Computed values

We ran r²SCAN on a (11-20)-oriented surface of CaBa3KB3N6 (space group R-3m) (remark: may be polar) and found that its specific surface energy is 0.97 J/m². When Ir5Nb3 (space group P4/mmm) is calculated with r²SCAN, the mean atomic volume is 15.3 Å³/atom. We ran PET-MAD on a (11-24)-oriented surface of TiCr3S6 (space group P-31c) and found that its E_ads(CH4, molecular) (MLIP energies and geometries) is -0.35 eV. When Al2Ag2Se3S (space group C2) is calculated with HSE06, the E_form is -0.80 eV atom⁻¹. When In4LaBa2B4N4 (space group P-6m2) is calculated with PBEsol, the mean atomic volume is 20.3 Å³/atom. We ran r²SCAN on rammelsbergite (nickel diarsenide) and found that its E_form is -0.28 eV atom⁻¹. We ran r²SCAN on Re4Al5Zn3O11N5 (space group R3m) and found that its shear modulus is 112 GPa and its Young's modulus E is 289 GPa. We ran r²SCAN on a neutral O vacancy (V_O) in barium tetragermanate (space group P321) and found that its vacancy-induced Δμ_tot is 0.00 μ_B. We ran r2SCANh on TaIn6Bi6AcBa14O42 (space group R-3) and found that its E_form is -2.30 eV atom⁻¹. When Sc3ZrN (space group R3m) is calculated with r²SCAN, the calculated band gap Eg is 0.00 eV. We ran HSE06 on Ba7PtTi32O72 (space group Amm2) and found that its calculated SOC-corrected band gap is 3.07 eV. When Hf3TaC4 (space group R-3m) is calculated with r²SCAN, the shear modulus is 212 GPa and the Young's modulus E is 504 GPa. When Bi2OF4 (space group C2/c) is calculated with r2SCAN+rVV10, the net magnetic moment μ is 0.00 μB/atom. We ran r2SCAN0 on BeBaH2F2 (space group Pnma) and found that its mean atomic volume is 12.8 Å³/atom. When stannic fluoride (space group I4/mmm) is calculated with r2SCAN+rVV10, the shear modulus is 45 GPa and the Young's modulus E is 109 GPa. We ran r²SCAN on Mg4As2Te (space group P63/mmc) and found that its net magnetic moment μ is 0.00 μB/atom. We ran r²SCAN on a (110)-oriented surface of HfSc2N3 (space group P4/nmm) and found that its work function is 2.12 eV. When PdNiY3 (space group R3) (species: O2) is calculated with r²SCAN, the exothermicity of the O2 uptake reaction is 12.85 eV per molecule and the first-step O2 uptake by mass is 5.6 %. We ran r2SCAN+rVV10 on a (110)-oriented surface of LaPbS (space group P4/nmm) and found that its work function is 3.27 eV. When Zr3N4 (space group Fd-3m) is calculated with r²SCAN, the calculated band gap Eg is 0.96 eV. Experiment gives Zr3N4 (phase not stated) a band gap of 2.2 eV (approximate value). When the (0001) surface of AlS (space group P-62c) is calculated with r2SCAN+rVV10, the ionization energy is 6.22 eV. When ZnTi3Zr3Sb (space group R3) is calculated with r2SCAN+rVV10 (remark: the magnetic order is undecided), the largest atomic magnetic moment is 0.72 μ_B, the saturation magnetic polarisation Js is 0.06 T, the magnitude of the spin polarization at the Fermi level is 9 % and the energy by which FM order is favored over the best competing order is -8 meV per magnetic atom. We ran r²SCAN on Ti15CsN18 (space group P-31m) and found that its E_form is -1.73 eV atom⁻¹. When tantalum(III) nitride (space group Pm-3m) is calculated with r²SCAN, the E_form is -0.83 eV atom⁻¹. Experimentally, TaN (hexagonal) has a formation enthalpy of -251 kJ/mol (298 K). We ran band alignment (HSE06, as a correction to r2SCAN+rVV10) on the (100) surface of ZnTi2O2(AsO4)2 (space group P21/c) (against: Si) (remark: about 0.4 eV more on a face of like energy) and found that its HSE06 electron injection barrier from silicon at the most stable face is 0.16 eV and its HSE06 carrier barrier min(ΔEc, ΔEv) from Si is 0.16 eV. We ran r2SCAN+rVV10 on the (10-10) surface of wurtzite AlP (space group P63mc) and found that its ionization energy is 5.91 eV. When Ho2Ti2O7 (space group Fd-3m) is calculated with HSE06 (remark: 4f levels left out), the calculated smallest direct band-gap energy Eg,dir is 4.49 eV. When Be3TeSe2 (space group Imm2) is calculated with DD-r2SCANH with spin-orbit coupling, the excess of the smallest direct bandgap over the fundamental bandgap at the DD-r2SCANH level is 0.16 eV. We ran r2SCAN+rVV10 on a (211)-oriented surface of PtFe3 (space group Pm-3n) and found that its specific surface energy is 2.61 J/m². We ran PBEsol on yttrium dialuminide (space group Fd-3m) and found that its shear modulus is 65 GPa and its Young's modulus E is 155 GPa. We ran r²SCAN on VTiC2 (space group R-3m) and found that its E_form is -0.77 eV atom⁻¹. We ran r2SCAN+U ΔSCF, scaled to measurement on SrGdO2F (space group Pnma) and found that its estimated E_abs (Ce³⁺, lowest 4f→5d) is 2.78 eV.